Calculated properties

Calculations on Ni6La2Ca3 (space group #166) with r2SCAN+rVV10 yield a ρ of 4.86 g/cm³, an energy above the convex hull of competing phases of 33 meV atom⁻¹, a cohesive energy per atom of 4.21 eV atom⁻¹ and a N(E_F) of 0.65 per eV per atom.

With optB86b-vdW, we obtain for delafossite LaCuO2 (space group R-3m) a ρ of 5.40 g/cm³ and an energy above the convex hull of competing phases of 30 meV atom⁻¹.

With r2SCAN meta-GGA, we obtain for La4Sc4AsSe10Br (space group P1) a ρ of 5.33 g/cm³, an energy above the convex hull of competing phases of 46 meV atom⁻¹ and a cohesive energy per atom of 5.16 eV atom⁻¹.

Calculations on Al2Na2Si2Te2Se5S (space group #1) with r2SCAN+rVV10 yield a ρ of 3.60 g/cm³, an energy above the convex hull of competing phases of 20 meV atom⁻¹ and a cohesive energy per atom of 3.77 eV atom⁻¹.

Calculations on Sc8CsTe10 (space group #147) with r2SCAN meta-GGA yield a ρ of 5.32 g/cm³, an energy above the convex hull of competing phases of 7 meV atom⁻¹, a cohesive energy per atom of 4.34 eV atom⁻¹ and a N(E_F) of 0.40 per eV per atom.

Calculations on CoPd2 (space group P63/mmc) with r2SCAN meta-GGA yield a ρ of 10.84 g/cm³, a cohesive energy per atom of 4.29 eV atom⁻¹ and a N(E_F) of 0.831 per eV per atom.

With DFT (PBEsol), we obtain for AlB2-type TiB2 (space group P6/mmm) a ρ of 4.60 g/cm³, an energy above the convex hull of competing phases of -266 meV atom⁻¹ and a N(E_F) of 0.13 per eV per atom. When it is measured, the density is 4.5 g/cm³ (pore-free).

Calculations on CaRbCl3 (space group #62) with r2SCAN+rVV10 yield a ρ of 2.62 g/cm³, an energy above the convex hull of competing phases of -28 meV atom⁻¹ and a cohesive energy per atom of 4.03 eV atom⁻¹.